Simulation summary

CrB-type MnB, Co atom occupying a Mn lattice site (CoMn), on 1 of 12 sublattice sites by DFT-r2SCAN => unit-cell edge length a 2.976 Å, lattice parameter b 7.633 Å, unit cell dimension c 2.938 Å, ⟨d⟩ from the doped site to its 7 NNs 2.192 Å, change in cell volume per atom 0.013 %
ZrRuAl (P31m, No. 157), Cd atom occupying an Al lattice site (CdAl), on 1 of 9 sublattice sites by DFT-r2SCAN => unit-cell edge length a 7.323 Å, unit cell dimension c 3.320 Å, ⟨d⟩ from the doped site to its 4 NNs 2.755 Å, change in cell volume per atom 0.995 %
Ti3InAl2 (P4/mmm) by DFT-r2SCAN => unit-cell edge length a 2.883 Å, unit cell dimension c 12.28 Å
L12 Au3Cu, Ge atom occupying a Cu lattice site (GeCu), on 1 of 8 sublattice sites by DFT-r2SCAN => unit-cell edge length a 4.026 Å, ⟨d⟩ from the doped site to its 12 NNs 2.888 Å, change in cell volume per atom 1.069 %
CuInBrI3 (P1), Al substituting for In, 1 in 5 by DFT-r2SCAN => unit-cell edge length a 6.202 Å, lattice parameter b 6.344 Å, unit cell dimension c 7.242 Å, ⟨d⟩ from the doped site to its 4 NNs 2.506 Å, change in cell volume per atom -0.969 %
TaNb2VN4 (P-6m2, No. 187) by DFT-PBEsol => unit-cell edge length a 2.888 Å, unit cell dimension c 11.21 Å, ρ 9.713 g/cm^3, average nearest-neighbor distance ⟨d_NN⟩ 2.164 Å, minimum interatomic distance 2.105 Å
ScAgTe2 (P-3m1), Se substituting for Te, 5.56% Se by DFT-HSE06 => unit-cell edge length a 4.192 Å, unit cell dimension c 6.921 Å, ⟨d⟩ from the doped site to its 6 NNs 2.893 Å, change in cell volume per atom -0.717 %
In4NP2As (Pmm2), S substituting for N, 1 in 4 by DFT-r2SCAN => unit-cell edge length a 4.124 Å, lattice parameter b 8.220 Å, unit cell dimension c 5.720 Å, ⟨d⟩ from the doped site to its 4 NNs 2.651 Å, change in cell volume per atom 3.641 %